PBEsol run on Pd3NiGeSi3 in Pm, no. 6 finished: ΔHf = -0.56 eV per atom
PBE run on AlIn in P4/mmm, no. 123, +4.5% uniaxial strain parallel to [001] finished: lattice parameter a = 3.159 angstrom, c-axis length = 4.488 angstrom, mass density = 5.256 g cm⁻³, average nearest-neighbour interatomic distance = 3.159 angstrom, shortest Al–neighbor distance in the first coordination shell = 3.159 angstrom, distance from Al to its farthest first-shell neighbor = 3.167 angstrom
MACE-MPA-0 (machine-learned potential) run on ZrHf2Nb2N5 in Imm2, no. 44 finished: atomic volume = 11.6 Å3/atom
SevenNet-l3i5 (machine-learned potential) run on In2Ga2AlSb5 in Imm2, +3% biaxial strain in the (001) plane finished: E(ε) − E(0) = 8.942 meV/atom, mean in-plane stress σ∥ (positive = tensile) = 1.460 GPa